At the DFT (r2SCAN) level, Cu$_{2}$GaAlS$_{4}$ in No. 121 shows a lowest zone-center optical phonon frequency (negative if imaginary) of 91.79 1/cm, a directionally averaged lattice thermal conductivity κ$_{L}$ at 300 K of 9.022 W m-1 K-1 and an orientation-averaged phonon thermal conductivity at 300 K for isotopically pure material of 9.091 W m-1 K-1. At the DFT-PBEsol level, BaCa$_{2}$Al in No. 123 shows a lowest zone-center optical phonon frequency (negative if imaginary) of 52.03 1/cm. According to DFT (r2SCAN), InGaAl2Sb4 in P-4m2 (at 3 GPa) has a lowest zone-center optical phonon frequency (negative if imaginary) of 41.48 1/cm, a directionally averaged lattice thermal conductivity κ$_{L}$ at 300 K of 17.64 W m-1 K-1, a lattice thermal conductivity perpendicular to the c axis at 300 K of 19.32 W m-1 K-1, a c-axis phonon thermal conductivity κ$_{ph}$ at T = 300 K of 14.27 W m-1 K-1 and an orientation-averaged phonon thermal conductivity at 300 K for isotopically pure material of 17.83 W m-1 K-1. According to r2SCAN+rVV10, In2CdF4 in I4/mmm (+3.6% biaxial strain in the (001) plane, other dimensions held) has a lowest zone-center optical phonon frequency (negative if imaginary) of 50.09 1/cm. At the DFT-PBEsol level, BaCuAlSi$_{2}$ in No. 119 (+1.6% axial strain in the [001] direction) shows a lowest zone-center optical phonon frequency (negative if imaginary) of 39.75 1/cm. At the DFT (r2SCAN) level, Ga2Al2N3P in Cmm2 (+0.5% biaxial strain in the (001) plane) shows a lowest zone-center optical phonon frequency (negative if imaginary) of 154.6 1/cm. According to MEAM (force field), MnFe2Co3 in P2/m has a lowest zone-center optical phonon frequency (negative if imaginary) of 101.8 1/cm. According to MACE-MPA-0 (machine-learned potential), Mg$_{2}$HgZn$_{2}$O$_{5}$ in No. 160 has a lowest zone-center optical phonon frequency (negative if imaginary) of 24.04 1/cm.